First-principles data

tetragonal Pt2Pd3 (#139)
functional: HSE06
N(E) within ~0.4 eV of E_F: 1.254 states/eV per atom

cubic Li2MgIn (#225), point defect Ni_{Li}, 1 in 16
functional: LDA
N(E) within ~0.4 eV of E_F: 0.299 states/eV per atom

hexagonal LaAu5 (#191), point defect Ta_{La}, 1 in 6
functional: r2SCAN
N(E) within ~0.4 eV of E_F: 0.481 states/eV per atom

tetragonal PdCuAsO (#129), point defect V_{Pd}⁰, 32-atom cell
functional: r2SCAN
N(E) within ~0.4 eV of E_F: 0.411 states/eV per atom

rhombohedral Ti6Ni7 (#166), point defect V_{Ni}⁰ (6-fold site), 52-atom cell
functional: HSE06
N(E) within ~0.4 eV of E_F: 0.740 states/eV per atom

tetragonal PdTl2F5 (#123)
functional: MS2
remark: doubtful: the k-mesh, or the interpolation on it, may be too coarse
N(E) within ~0.4 eV of E_F: 0.096 states/eV per atom

CsCl-type PdAl, point defect Nb_{Pd}, 1 in 16
functional: PBEsol
N(E) within ~0.4 eV of E_F: 0.367 states/eV per atom

rhombohedral Ni6AgS8 (#148), point defect S_{i}⁰, 30-atom cell
functional: HSE12s
N(E) within ~0.4 eV of E_F: 0.350 states/eV per atom

monoclinic ordered ZrTe2.5S0.5 (#6)
functional: r2SCAN+D3(BJ)
N(E) within ~0.4 eV of E_F: 0.184 states/eV per atom
energy relative to the composition-weighted average of ZrS3 and ZrTe3 in their P21/m forms: 28.30 meV per atom

tetragonal CaFeB (#129), point defect Ca_{i}⁰, 24-atom cell
functional: revTPSS
N(E) within ~0.4 eV of E_F: 0.667 states/eV per atom
spin polarization near E_F: -31.57 %
total spin magnetic moment of the cell: 5.999 μB
largest on-site spin moment: 0.885 μB

CaAu2Al (R-3m), Zr substituting for Ca, 1 in 8
functional: LDA
N(E) within ~0.4 eV of E_F: 0.460 states/eV per atom

orthorhombic ScFe2CP (#63), point defect V_{Fe}⁰, 30-atom cell
functional: HSE06
N(E) within ~0.4 eV of E_F: 0.291 states/eV per atom

L12 MnNi3 (Pm-3m), Mo substituting for Ni, 1 in 24
functional: PBEsol
remark: doubtful
N(E) within ~0.4 eV of E_F: 1.061 states/eV per atom
spin polarization near E_F: 12.05 %
total spin magnetic moment of the cell: 34.28 μB
largest on-site spin moment: 3.078 μB

tetragonal CaFe2SiP (#107), point defect Si_{Fe}⁰, 25-atom cell
functional: MS1
N(E) within ~0.4 eV of E_F: 0.639 states/eV per atom

tetragonal ThIrSi3 (#107), point defect Ga_{Si} (5-fold site), under -2% of biaxial strain in the (001) plane (on the ordered crystal's own axes), 16.7% Ga
functional: LDA+SOC
N(E) within ~0.4 eV of E_F: 0.392 states/eV per atom

tetragonal Mg2ZrRh (#99), point defect V_{Mg}⁰ (12-fold site), 32-atom cell
functional: LDA
N(E) within ~0.4 eV of E_F: 0.726 states/eV per atom